formula	symmetry	case	functional	remark	result
ZrTiO4	C2/m	-1.5% biaxial strain in the (001) plane, other dimensions held	PET-MAD-S 1.6+D3(BJ) (machine-learned potential)	-	strain energy Es 7.356 meV/atom; mean biaxial stress (tension positive) -6.389 GPa
AlGaInN3	#156	+1.5% biaxial strain parallel to (0001)	PET-OMat-S (machine-learned potential)	-	strain energy Es 5.601 meV/atom; mean biaxial stress (tension positive) 4.520 GPa
Zn2MgTe3	#156	-0.8% biaxial strain parallel to (11-20)	r²SCAN	-	strain energy Es 1.030 meV/atom; mean biaxial stress (tension positive) -0.659 GPa
Mg2PtO4	Imma	-2.25% uniaxial strain along [001]	PET-MAD-S 1.6 (machine-learned potential)	-	strain energy Es 1.586 meV/atom; uniaxial normal stress (compression negative) -1.909 GPa
In2GaAs2Sb	P-3m1	-2.4% biaxial strain in the (0001) plane, other dimensions held	GGA-PBE	doubtful	strain energy Es 11.04 meV/atom
WS2	-	two-dimensional (2D) nanosheet, in-plane εxx = εyy = +2.4%	PET-OMat-S (machine-learned potential)	-	strain energy Es 17.03 meV/atom; avg. in-plane σ2D (tension > 0) 3.733 N/m
GeTiCSn	#25	-1% biaxial strain parallel to (001)	PET-OMAD-S (machine-learned potential)	-	strain energy Es 0.630 meV/atom; mean biaxial stress (tension positive) -0.535 GPa
Ga5AlP6	Cm	+0.75% shear strain between [001] and [010]	GFN1-xTB (tight binding)	-	strain energy Es 0.157 meV/atom; τ 0.307 GPa
B20 CoSi	#198	+0.5% biaxial strain parallel to (001)	GFN1-xTB (tight binding)	-	strain energy Es 0.607 meV/atom; mean biaxial stress (tension positive) 1.673 GPa
Cu3Co3Fe2	#99	(001) in-plane biaxial strain of +3.6%, no out-of-plane cell relaxation	SevenNet-0 (machine-learned potential)	-	strain energy Es 26.35 meV/atom; mean biaxial stress (tension positive) 8.769 GPa
CuPt2Fe	#47	-1% [010] uniaxial strain	EAM (force field)	-	strain energy Es 0.365 meV/atom; uniaxial normal stress (compression negative) -0.881 GPa
Si4C3Ge	#8	-4.5% [100] uniaxial strain	MACE-MPA-0 (machine-learned potential)	-	strain energy Es 16.99 meV/atom; uniaxial normal stress (compression negative) -9.245 GPa
GaIn3Te2Se2	#156	+0.5% [1-100] uniaxial strain	PBE+D3(BJ)	-	strain energy Es 0.079 meV/atom; uniaxial normal stress (compression negative) 0.273 GPa
TaNbC2	P-6m2	+1.5% biaxial strain in the (10-10) plane	AM05	doubtful: it includes the strain energy of another functional's geometry	strain energy Es 7.961 meV/atom
SnSSe	-	two-dimensional (2D) nanosheet, uniaxially strained in-plane by +2.25%, normal to a shortest lattice vector, remaining dimensions unchanged	PET-OMat-S (machine-learned potential)	-	strain energy Es 3.778 meV/atom; 2D uniaxial stress σ (positive in tension) 1.270 N/m
BiCuOTe	#129	+1% biaxial strain parallel to (001)	MACE-MPA-0 (machine-learned potential)	-	strain energy Es 1.344 meV/atom; mean biaxial stress (tension positive) 1.044 GPa
Al2ScN3	#186	+2.25% shear, axes [1-100] and [11-20]	MACE-MPA-0 (machine-learned potential)	-	strain energy Es 1.731 meV/atom; τ 2.069 GPa
Ga2Al2N2AsP	P2	+1% biaxial strain in the (001) plane	MACE-MPA-0 (machine-learned potential)	doubtful: it relaxed to a cell whose proportions differ from the given one's by over 8%	strain energy Es 1.190 meV/atom; mean biaxial stress (tension positive) 1.195 GPa
In2GaAlO6	P-6m2	+3% biaxial strain in the (11-20) plane	GGA-PBE	-	strain energy Es 17.00 meV/atom; mean biaxial stress (tension positive) 7.957 GPa
SnGeSi4	#8	+1.6% [100] uniaxial strain	r²SCAN	-	strain energy Es 3.054 meV/atom; uniaxial normal stress (compression negative) 2.535 GPa
PtSi2C2Sn	#44	+1% [100] uniaxial strain	PET-OMat-S (machine-learned potential)	-	strain energy Es 1.203 meV/atom; uniaxial normal stress (compression negative) 2.636 GPa
In4SbAs3	#156	(0001) in-plane biaxial strain of +1.6%, no out-of-plane cell relaxation	SevenNet-l3i5 (machine-learned potential)	-	strain energy Es 5.089 meV/atom; mean biaxial stress (tension positive) 1.575 GPa
Al3As2Sb	#44	+1% biaxial strain parallel to (001)	r²SCAN+D3(BJ)	-	strain energy Es 1.528 meV/atom; mean biaxial stress (tension positive) 1.030 GPa
NbTiN2	#123	-0.8% biaxial strain parallel to (001)	PET-OMAD-S (machine-learned potential)	-	strain energy Es 2.575 meV/atom; mean biaxial stress (tension positive) -5.265 GPa